When an extra hydrogen atom in an interstitial position near the boundary between HfO2/SiO2 and the (001) face of Si0.75Ge0.25 strained to match silicon (0.6 Å into the Si0.75Ge0.25 from interface 1, the upper (001) face of Si0.75Ge0.25 against SiO2, bonded to 2 Si at charge +1, bonded to 1 Si at charge -1) is calculated with HSE06 hybrid DFT (remark: one site in one model; its rebonding leaves an atom further out short of a bond; this method missed its lab check), the ε(+1/-1) − E_VBM, Si0.75Ge0.25 is 0.50 eV, the energy from the +1/-1 defect transition level up to the Si0.75Ge0.25 CBM is 0.42 eV, the +1/-1 CTL referenced to the VBM of amorphous SiO2 is 4.71 eV, the energy from the +1/-1 transition level up to the amorphous SiO2 CBM is 2.76 eV, the +1/-1 CTL referenced to the VBM of amorphous HfO2 is 3.95 eV and the energy from the +1/-1 transition level up to the amorphous HfO2 CBM is 1.60 eV.
When a Ge vacancy near the interface of SiO2 on Si0.75Ge0.25(001) strained to Si (2.1 Å into the Si0.75Ge0.25 from interface 1, at a site bonded to 1 Ge + 3 Si) is calculated with r2SCAN meta-GGA (remark: one site in one model; one charge is only metastable; the defect moves or rebonds away from this site; includes a wider rearrangement of the stack; its rebonding leaves an atom further out short of a bond; the same calculation in HSE06 missed its lab check), the ε(-1/-2) − E_VBM, Si0.75Ge0.25 is 0.85 eV.